DFT results

Formula; Symmetry; System; Method; Remark; Result
ZnSe; -; Li migration by the interstitial mechanism, zinc-blende, charge +1; RPA+ on HSE06's orbitals; this method missed its lab check; Em (3D) 0.51 eV
Zn3WN4; No. 31; Li_Zn, site 2a at 0 0.17 0; r2SCAN with HSE06 band edges; -; "E(0/-) - E_VBM 0.12 eV; E_CBM - E(0/-) 3.72 eV"
MnIrTe4; No. 10; -; r2SCAN+rVV10; -; "net magnetisation M of the isolated layer 2.83 μB per formula unit; monolayer thickness excluding van der Waals radii 3.13 angstrom; centre-to-centre layer separation in the crystal 5.56 angstrom; shortest interlayer contact distance d_min 3.42 angstrom"
MgIn3; No. 221; Vac_In^×, In-rich; r2SCAN meta-GGA; -; E_form 0.4 eV
MgAl4O7; No. 15; (110) face, outermost layer O, subsurface Al, from the bulk band edges; HSE06 hybrid DFT; -; electron affinity 1.8 eV
MgIn2TiO6; No. 146; (11-20) face, outermost layer 2 O, subsurface O, from the bulk band edges; HSE06 hybrid DFT; -; ionization energy 8.0 eV
Mo2C; Pbcn; dilute In solute; r2SCAN meta-GGA; it replaces Mo; "enthalpy of solution at saturation 2.56 eV; relaxation volume ΔV_rel 4.7 Å³ per solute atom"
B4C; No. 8; H_i, in the growth that favours it most; r2SCAN with HSE06 band edges; -; ΔHf (EF = E_VBM + Eg/2) 2.42 eV
KAu(IO3)4; No. 5; Vac_O, site 4c at 0.03 0.43 0.2, in equilibrium with the phases into which the crystal would decompose; r2SCAN with HSE06 band edges; further charges may be stable; "defect formation energy of the +2 charge state for EF at the valence band edge -2.08 eV; defect formation energy of the +1 charge state for EF at the valence band edge -0.40 eV; defect formation energy of the 0 charge state for EF at the valence band edge 1.33 eV"
Cu2CdGeSeS3; No. 8; Vac_Cd^×, Cd-rich; r2SCAN meta-GGA; -; "unrelaxed defect formation energy 2.26 eV; total magnetic moment change ΔM 0.0 μB"
monoclinic ZrO2; P21/c; N on O's site next to N on O's site; PBE0; N_O–N_O(+6) may not be converged; pair binding energy (> 0 is attractive) for N_O^•• + N_O^•••• ⇌ (N_O–N_O)^•••••• 1.64 eV
δ′-Ti2N; -; (001) face, outermost layer Ti, subsurface N; r2SCAN meta-GGA; -; surface energy 2.1 J/m²
BaDy2PdO5; No. 127; Vac_Ba, in the growth that favours it most; r2SCAN with HSE06 band edges; further charges may be stable; ΔHf (EF = E_VBM + Eg/2) 0.68 eV
Mg2PdO4; Cmmm; (010) surface, ending in half a plane of PdO2 over O, from the bulk band edges; HSE06 hybrid DFT; -; ionization energy 7.7 eV
Ge2TeSe; No. 6; (100) face, outermost layer Te, subsurface Ge; r2SCAN+rVV10; -; vacuum work function 4.8 eV
Mg2CdSeS2; Cmc21; N on S's site; DD-RSH-CAM; -; "E(3+/2+) - E_VBM 0.02 eV; E_CBM - E(3+/2+) 4.26 eV; E(0/-) - E_VBM 1.55 eV; E_CBM - E(0/-) 2.73 eV"